DFT results

According to HSE06-D3(BJ)//r²SCAN+rVV10, the etch step (*O)HfF3 + HF(g) + H2O(g) → *OH + HfF4(g) + H2O(g) (HF breaking the last Hf-O back bond, with H2O as the proton's relay; once the site has reacted with 2 HF; Hf in place of the reacting Si atom; the site also has a dative bond to *OH) on OH-terminated SiO2(101) (α-cristobalite, single silanols, 4.9 OH nm⁻²) (in-plane cell area of 1.63 nm²) (remark: r2SCAN+rVV10 missed its lab check on barriers; a barrierless path may exist; a higher saddle may lie on the way; the reference surface relaxed to a lower form; the saddle covers only a later part of the step) has a forward barrier from the starting geometry of the path of 0.62 eV, a saddle-point energy relative to the separated-reactant asymptote of -0.67 eV and an overall energy barrier (largest increase from any state to a subsequent one, including desorption) of 2.23 eV.
According to optB88-vdW//r²SCAN+rVV10, the reaction Ru(PhEt)(Et-chd) → Ru(PhEt)* + Et-chd* (Ru(PhEt)(Et-chd) = (1-ethyl-1,4-cyclohexadiene)(ethylbenzene)ruthenium) on TiN(100) (clean surface) (supercell area of 1.16 nm²) (remark: r2SCAN+rVV10 missed its lab check on barriers; a lower path may exist; a lower, reacted state exists; crowded by its periodic images; other bonds change too; the saddle may be that of another motion) has an activation energy Ea referenced to the adsorbed state of 1.29 eV.
According to r²SCAN+rVV10, the etch step (*Ge)SiF3 + F(g) → *Ge• + SiF4(g) (F• breaking the last Si-Ge back bond, from the Si side; once the site has reacted with 2 F2) on Si0.5Ge0.5(100)-(2×1), with one F on each dimer atom (Si site, starting bonds (Å): F 1.56, F 1.59, F 1.59, Ge 2.36, cell 1.22 nm²) (remark: this method missed its lab check on barriers; no saddle was found; one random arrangement of the alloy; semilocal DFT tends to lower or remove radicals' barriers) has a barrier height measured from the initial state of the reaction path of 0.00 eV.
According to ωB97M-V//r²SCAN+rVV10, the ligand transfer F* + AlCl(CH3)2 → Cl* + AlF(CH3)2, which hands Cl to a top Al atom (originally bonded to 3 O and 3 F; already with 1 Cl in place of as many F) on fluorinated α-Al2O3(0001) with 15.3 F/nm² (cell area 1.37 nm²) (remark: r2SCAN+rVV10 missed its lab check on barriers; a lower path may exist; a surface atom is also pulled from its site) has an activation energy Ea, referenced to the adsorbed state of 1.33 eV, a saddle-point energy relative to the separated reactants of 0.89 eV and an activation energy of the reverse reaction, measured from an intermediate of 0.56 eV.
According to rev-vdW-DF2//r²SCAN+rVV10, the reaction SiH2Cl* → SiHCl* + H* (decomposition of an adsorbed fragment; the group's H moves to a surface Si atom that is three or more bonds from its site, and its Si atom bonds to a surface Si atom that is two bonds from its site) at the two atoms of one dimer (Si-SiH2Cl and Si-Cl) on otherwise clean Si(001)-2×1 (2.36 nm² cell) (remark: r2SCAN+rVV10 missed its lab check on barriers; a bare dimer is flat rather than buckled in some state; a spin crossing wasn't calculated) has an activation energy Ea of 1.04 eV and a reverse activation barrier Ea(rev) of 1.36 eV.
At the RPBE//r²SCAN+rVV10 level, the etch step (*F)3(*O)2(*OH)HfF → the surface without it + HfF4(g) (HfF4 leaving; once the site has reacted with 4 HF) on amorphous HfO2 at zero adsorbate coverage (cell area 1.19 nm²) (remark: not checked against measurements; one patch of a glass that a learned potential made; the products lie above the transition state; the saddle covers only part of the step) shows an energy barrier of 1.12 eV and an overall barrier including desorption (largest rise from any state to a later one) of 1.19 eV.
At the HSE06-D3(BJ)//r²SCAN+rVV10 level, the reaction C (second layer) + Si (top layer) → C (top layer) + Si (second layer) (direct exchange between the top two layers; the two bonded atoms swap places directly, with no adatom or vacancy to help) on Si(001)-(2×1):H at an in-plane strain of −3.0% (surface supercell of 2.22 nm²) (remark: not checked against measurements) shows an activation energy Ea of 3.23 eV and a reverse activation barrier Ea(rev) of 3.47 eV.
At the rev-vdW-DF2//r²SCAN+rVV10 level, the reaction [C2H3O2]* + MoF6 → F* + [C2H3O2]MoF5* at a full inhibitor layer of acetic acid (bound by AcOH → C2H3O2* + ½ H2; 7.4 per nm²) on bare tungsten(110) (supercell area of 1.48 nm²) (remark: not checked against measurements; the adsorbed precursor is ionized, so this holds only at about one per cell) shows an activation energy Ea referenced to the adsorbed state of 3.54 eV.
At the RPBE//r²SCAN+rVV10 level, the reaction NH2* → NH* + H* (decomposition of an adsorbed fragment; the group's H moves to a surface N atom that is three or more bonds from its site, and its N atom bonds to a surface Ga atom that is two bonds from its site) at two bonded surface atoms (Ga-NH2 and N-H) on otherwise adsorbate-free GaN(11-20) surface (surface supercell of 1.14 nm²) (remark: r2SCAN+rVV10 missed its lab check on barriers) shows an activation energy Ea of 1.71 eV and a reverse activation barrier Ea(rev) of 0.09 eV.
According to r²SCAN+rVV10, the reaction C2H5* → H* + C2H4(g) (β-hydride elimination; the group's β H atom goes to a surface P atom that is bonded to its site) at the two atoms of one dimer (In-C2H5 and bare P) on otherwise clean InP(001) with the (2×4) mixed-dimer reconstruction (surface supercell of 2.77 nm²) (remark: not checked against measurements) has an activation energy Ea of 0.96 eV and a reverse reaction barrier relative to the adsorbed product state of 0.35 eV.
At the rev-vdW-DF2//r²SCAN+rVV10 level, the etch step (*N)3Si(NH2) + HF(g) → (*N)3SiF + NH3(g) (HF replacing NH2) on β-Si3N4(10-10) with surface group densities of 4.5 nm⁻² for NH2 and 4.5 nm⁻² for NH (in-plane cell area of 1.32 nm²) (remark: r2SCAN+rVV10 missed its lab check on barriers; a higher saddle may lie on the way; the saddle covers only a later part of the step) shows a forward barrier from the adsorbed state of 1.07 eV and a saddle-point energy relative to the separated-reactant asymptote of 0.22 eV.
At the ωB97M-V//r²SCAN+rVV10 level, the reaction SiH4(g) + Cl* → H* + SiH3Cl(g) (exchange with a surface group; the two bonds swap partners) at a surface Sn atom next to Ge on Cl-passivated Ge(001)-(2×1) (surface supercell of 2.56 nm²) (remark: not checked against measurements) shows an Ea (relative to the adsorbed state) of 1.47 eV, a ΔETS with reactants at infinite separation as reference of 1.23 eV, a reverse reaction barrier relative to the adsorbed product state of 1.61 eV and an overall energy barrier including desorption (largest rise from any state to a later one) of 1.47 eV.
According to HSE06-D3(BJ)//r²SCAN+rVV10, the reaction MoOCl3* + H2 → MoHCl3(OH)* on AlN(0001) surface (3/4 ML NH2 + 1/4 ML NH3 atop Al) bearing N-MoOCl3* formed from N-H* and MoOCl4 with release of HCl (supercell area of 1.00 nm²) (remark: not checked against measurements; the polar slab has an unscreened field; the precursor's own reaction is doubtful; the reference surface relaxed to a lower form) has an activation energy Ea referenced to the adsorbed state of 2.15 eV, a ΔE‡ relative to the separated reactants of 2.07 eV and an adsorbed-product state energy with respect to the isolated reactants of 0.37 eV.
At the RPBE//r²SCAN+rVV10 level, the reaction OH* + aniline → NHPh* + H2O (surface group's replacement) on hydroxylated anatase TiO2(001), with 4.7 terminal OH per nm² (1.28 nm² cell) (remark: not checked against measurements; the barrier may be largely the molecule's release from another site) shows an Ea (relative to the adsorbed state) of 1.20 eV, a ΔETS with reactants at infinite separation as reference of 1.39 eV, a reverse reaction barrier relative to the adsorbed product state of 0.09 eV and an overall energy barrier including desorption (largest rise from any state to a later one) of 1.39 eV.
At the ωB97M-V//r²SCAN+rVV10 level, the reaction Ge-H* + Hf(NMe2)4 → Ge-Hf(NMe2)3* + HNMe2 (ligand exchange on a hydrogen-ended surface) on Ge(111):H with one H bonded to each outermost Ge (surface supercell of 1.25 nm²) (remark: not checked against measurements) shows an Ea (relative to the adsorbed state) of 0.62 eV, a ΔETS with reactants at infinite separation as reference of -0.10 eV, a reverse reaction barrier relative to the adsorbed product state of 0.79 eV and an overall energy barrier including desorption (largest rise from any state to a later one) of 0.62 eV.
At the ωB97M-V//r²SCAN+rVV10 level, the reaction O-H* + RuCpEt(CO)2 → O-Ru(C5H5)(CO)2* + C2H6 (RuCpEt(CO)2 = dicarbonyl(cyclopentadienyl)(ethyl)ruthenium) on amorphous Ta2O5 with 4.7 OH/nm² (supercell area of 1.27 nm²) (remark: r2SCAN+rVV10 missed its lab check on barriers; one patch of a glass that a learned potential made; the slab has a lower form) shows an activation energy Ea referenced to the adsorbed state of 1.19 eV and a ΔE‡ relative to the separated reactants of -0.01 eV.